First-principles data

| crystal | space group | system | theory | remark | result |
|---|---|---|---|---|---|
| zinc-blende GaAs | F-43m | vacancy of Ga, charge -2, spin 1/2, about C3v symmetry, nucleus: Ga with 4 As at 2.44 to 2.49 Å, 5.97 Å from the atom with the most spin, mean of 3 alike | HSE06 hybrid DFT | sensitive to the k-mesh; the isotropic part lacks core polarization | ⁶⁹Ga principal hyperfine coupling constant (smallest in magnitude) 29.0 MHz; intermediate-magnitude principal value of the ⁶⁹Ga hyperfine tensor 29.3 MHz; gallium-69 hyperfine parameter along the principal axis of strongest coupling 43.2 MHz |
| Mo3Si | Pm-3n | P interstitial | r²SCAN + defect scattering theory | not checked against measurements; a host atom left its site as it relaxed | specific residual resistivity (dilute limit) 22.2 μΩ cm per at.% |
| YAl | Pm-3m | r2SCAN structure | HSE06 + Boltzmann transport with a constant relaxation time | the same calculation in r2SCAN missed its lab check on Hall coefficients for a constant mean free path | ordinary R_H at 295 K (low-field limit, negative if electron-like) -5.79 ×10⁻¹⁰ m³/C |
| amorphous In2O3 | - | O atom (neighbours In at 2.11 Å (which has 5 O), In at 2.15 Å (5 O), In at 2.27 Å (6 O), In at 2.36 Å (6 O)), defect-free, quenched sample 1 | r2SCAN meta-GGA | not checked against measurements; a learned potential made the glass | O 1s XPS binding energy shift (initial-state approximation) referenced to the mean of all O sites in the defect-free film 0.12 eV |
| Langmuir–Hinshelwood step cyclo[CCHCH(O)CHCHCH](a) + O(a) → cyclo[CCCH(O)CHCHCH](a) + OH(a) over Mo(321) | - | - | rev-vdW-DF2 | not checked against measurements | Δ_rE for separately adsorbed species -0.12 eV |
| Co(CO)(NO)(a) → Co(NO)(a) + CO(a), CoSi(100), Co/Si termination | - | - | RPBE//rev-vdW-DF2 | this method puts whole depositions too far uphill | Δ_rE for separately adsorbed species 0.10 eV |
| α-cristobalite SiO2(101) with a single-silanol density of 4.9 nm⁻² | - | band of the bend of CH bonded to two C and Hf (mixed with the bend of OH bonded to Si; the 5th highest in wavenumber of 6 such; 3 modes per cell) at the reacting site after the step O-Hf(C5H5)(NMe2)2* → O-HfH(C5H5)(NMe2)* + MeN=CH2 (earlier: HfCp(NMe2)3 binds at O-H and loses NMe2 as HNMe2), 1.6 nm² supercell | GGA-PBEsol | such values missed their lab check in r2SCAN+rVV10; the product may have lower forms | intensity-weighted average harmonic wavenumber 898 1/cm |
| amorphous In-Ga-Zn oxide (In:Ga:Zn = 5:1:3) | - | In atom (bonded to 5 O; to 6 O without the defect; 2.32 Å from the defect) at an O vacancy holding one H (charge +1; as H on metal; the missing O was bonded to 3 In and 1 Zn; nearest metals Zn at 1.8 Å, In at 2.2 Å, In at 2.3 Å, In at 2.5 Å and In at 3.6 Å) | r2SCAN meta-GGA | such values missed their lab check, which had only other elements; a learned potential made the glass | quadrupole coupling constant C_Q of ¹¹⁵In -205 MHz; electric field gradient asymmetry parameter 0.31 |
| zincblende GaP | - | O replacing P, q = -1, n_def = 1 × 10²⁰ cm⁻³, no scattering by free carriers | HSE06 (partly with r²SCAN force constants) + T-matrix and Boltzmann transport | the same calculation in r2SCAN missed its lab check on dopants that give free carriers; the defect's scattering is probably a little low; from a small supercell, whose images affect the defect strongly | mean defect-induced phonon scattering rate at 0.5 THz 0.040 ns⁻¹; mean defect-induced phonon scattering rate at 1 THz 0.74 ns⁻¹; mean defect-induced phonon scattering rate at 1.5 THz 5.6 ns⁻¹; mean defect-induced phonon scattering rate at 2 THz 45 ns⁻¹; mean defect-induced phonon scattering rate at 3 THz 87 ns⁻¹ |
| wurtzite AlN with Sc on 25% of the cation sites | - | (0001) film at -2% biaxial strain, one quasi-random Al36Sc12N48 cell, uniform polarization reversal through the layered hexagonal structure | GGA-PBEsol | the same calculation in r2SCAN+rVV10 missed its lab check; real films switch at far lower fields | forward intrinsic coercive field (maximum-slope estimate from the switching path) 32.6 MV/cm; intrinsic coercive field from the maximum slope of the switching path, backward 32.2 MV/cm |
| Si0.5Ge0.5(100)-(2×1), with one H on each dimer atom | - | O atom (bonded to 2 Si of the surface) of reacted N2O (split into N2 (with no bond to the surface) and O (on Si)), coverage 0.82 per nm² | r²SCAN ΔSCF on r²SCAN+rVV10 geometries | not checked against measurements; one random arrangement of the alloy; other products may be lower | O 1s binding energy shift relative to O bonded to N in gas-phase N2O -5.95 eV; ΔBE_initial(O 1s) vs. O bonded to N in N2O(g) -2.48 eV; core-hole screening part of the O 1s CLS relative to O bonded to N in an isolated N2O molecule -3.47 eV |
| amorphous In-Zn mixed oxide with a molar In-to-Zn ratio of 1:1 | - | O atom (bonded to 2 In and 2 Zn; 3.01 Å from the defect) at interstitial H (charge -1; as a hydroxyl; nearest metals Zn at 2.3 Å, In at 2.5 Å, In at 2.6 Å, In at 2.8 Å and In at 2.8 Å) | r2SCAN meta-GGA | not checked against measurements; a learned potential made the glass; metals trap two of the electrons, and in HSE06 such forms are almost never as stable as charge +1; includes a lasting rearrangement of the glass; without the cell's charged background, about 0.2 eV higher per unit of positive charge; with the core hole its sign may differ | O 1s XPS binding energy shift (initial-state approximation) referenced to the mean of all O sites in the defect-free film -0.40 eV; ΔE_B(O 1s, initial state) with respect to the same site in the defect-free cell -0.32 eV |
| zinc-blende InP | F-43m | vacancy of In, net spin 1 μB at charge -2 and 0 μB at charge -3 | r2SCAN meta-GGA | this method missed its lab check | (2-/3-) charge transition level above the VBM 0.71 eV; (2-/3-) charge transition level below the CBM 0.32 eV |
| m-HfO2 | - | Ba replacing Hf paired with the H interstitial, charge -1, C1 symmetry, local vibrational mode: the highest of 2, mainly a stretch of O-H | r2SCAN meta-GGA | the neighbours' giving way would lower it by roughly 1% | anharmonic fundamental frequency in the independent-mode approximation 3355 1/cm; anharmonic wavenumber of the first overtone 6510 1/cm; anharmonic fundamental frequency with H replaced by D 2479 1/cm; anharmonic isotopic frequency ratio ν_H/ν_D 1.353; relative frequency shift due to anharmonicity Δν_anh/ν_harm -5.4 % |
| gas-phase dissociative ionization e⁻ + GeMe(CF3) → Ge(CF3)⁺ (rearranged) + CH3 + 2 e⁻ | - | - | ωB97M-V//ωB97X-D3(BJ) | not checked against measurements | thermochemical reaction threshold ΔE(0 K) 10.02 eV |
| amorphous Al2O3 with 7.2 OH per nm² | - | reaction C4H4N* + H* → pyrrole at a full inhibitor layer of pyrrole (bound by pyrrole + OH* → C4H4N* + H2O; 2.7 per nm²), 1.11 nm² cell | transition-state theory on rev-vdW-DF2//r²SCAN+rVV10 | r2SCAN+rVV10 missed its lab check on layers' densities and losses; one patch of a glass that a learned potential made; the slab has a lower form | activation energy of the forward reaction from the local Arrhenius slope at 250 °C 0.46 eV; log10[k₊ (s⁻¹)] for the forward reaction at 250 °C 8.7; base-10 logarithm of the reverse rate coefficient in s⁻¹ at 250 °C 5.7; E_a for desorption of the gaseous product (Arrhenius, 250 °C) 0.45 eV; log10 k_des (k_des in s⁻¹) for the gaseous product at 250 °C 11.4 |
| the gas-phase dissociation Hf(SiMe3)Cl3 → Hf(SiMe3)Cl2 + Cl | - | - | B2GP-PLYP-D3(BJ)//ωB97X-D3(BJ) | not checked against measurements | 0 K bond dissociation energy 5.58 eV |
| clean (0001) surface of β-Si3N4 | - | surface N atom (bonded to 2 Si; 0.2 Å below the surface's top heavy atom; one of 9 alike) | r²SCAN+rVV10 | the surface is metastable, as it has a lower form | shortest N–Si bond 1.60 Å; maximum N–Si bond length 1.68 Å |
| (41-53) twin boundary in ruthenium with the hexagonal close-packed structure | - | - | GGA-PBEsol | not checked against measurements | W_sep (work of separation) 4.97 J/m^2 |
| amorphous oxide with a metal composition of In:Ga:Zn = 1:1:2 | - | In atom (neighbours O at 2.06, 2.14, 2.16, 2.21 and 2.26 Å; nearest metal Zn at 3.03 Å; 2.11 Å from the defect) at an O vacancy (charge +1; the missing O was bonded to 1 In, 1 Ga and 2 Zn; nearest metals Zn at 1.8 Å, Zn at 2.1 Å, In at 2.1 Å, Ga at 2.4 Å and Zn at 3.5 Å) | LAK on r²SCAN geometries | not checked against measurements; a learned potential made the glass; it may ionize in a larger cell; the isotropic part lacks core polarization; this form is never the stable one in HSE06 | isotropic ¹¹⁵In HFCC 169 MHz; principal value of A(¹¹⁵In) with the smallest magnitude 161 MHz; ¹¹⁵In hyperfine interaction along the principal axis of second-strongest coupling 163 MHz; ¹¹⁵In A-tensor principal value (largest by absolute value) 183 MHz |
| amorphous TiO2 with 4.1 OH per nm² | - | reaction O-H* + HfCp(OMe)3 → O-Hf(OMe)3* + CpH (HfCp(OMe)3 = (cyclopentadienyl)trimethoxohafnium), 1.46 nm² cell | r²SCAN+rVV10 | one patch of a glass that a learned potential made | H–C separation at the saddle point for the bond that forms 1.32 Å; Hf–O separation at the saddle point for the bond that forms 2.13 Å; O–H separation at the saddle point for the bond that breaks 1.32 Å; lower bound on ν_imag of the transition state 936 1/cm |
| Ti2N | P4_2/mnm | vacancy-mediated migration of Al, Ti-substitutional, in a pair with V_Ti, rich limits at Δμ_i = 0 or zero vacancy formation energy, whichever is reached first, without other compounds | r2SCAN meta-GGA | this method missed its lab check; diffusion in real samples may be far faster | activation energy for diffusion including vacancy formation in the titanium-rich limit 5.98 eV; activation energy for diffusion including vacancy formation in the nitrogen-rich limit 3.77 eV |
| TaN | P-6m2 | aluminum atoms randomly occupying tantalum lattice sites, 11.8 defects per 100 lattice sites, i.e. 24% of the Ta sublattice | GGA-PBEsol | - | crystallographic density D_x 12.7 g/cm3; volume dilatation referred to a perfect lattice of as many sites (uncertain by no less than 0.5 percentage points) -2.1 % |
| an isolated pair of neutral C and F atoms | - | lowest electronic state found, head-on collision, by centre-of-mass energy | scalar-relativistic CCSD(T) | not checked against measurements | distance of closest approach r_0 at E = 1 eV 0.935 Å; distance of closest approach r_0 at E = 3 eV 0.904 Å; distance of closest approach r_0 at E = 10 eV 0.830 Å; distance of closest approach r_0 at E = 30 eV 0.716 Å; distance of closest approach r_0 at E = 100 eV 0.558 Å; distance of closest approach r_0 at E = 300 eV 0.4011 Å |